DFT results

LAK on r2SCAN geometries run on InGaZnO4 (amorphous), In atom (neighbours O at 2.09, 2.14, 2.22, 2.22, 2.37 and 2.42 Å; nearest metal Ga at 3.03 Å; 4.07 Å from the defect) at an O vacancy with one H 2.9 Å away (charge 0; as H on metal; the missing O was bonded to 3 In and 1 Ga; the metals nearest to the vacant site are In at 1.8 Å, In at 2.2 Å, Ga at 2.2 Å, In at 3.4 Å and In at 3.6 Å) (remark: not checked against measurements; a learned potential made the glass; it may ionize in a larger cell; the isotropic part lacks core polarization; this form is never the stable one in HSE06) finished: A_iso(¹¹⁵In) = 42.9 MHz, principal ¹¹⁵In hyperfine coupling constant of least magnitude = 41.7 MHz, ¹¹⁵In hyperfine coupling tensor principal component (intermediate in magnitude) = 41.9 MHz, ¹¹⁵In A-tensor principal value (largest by absolute value) = 45.0 MHz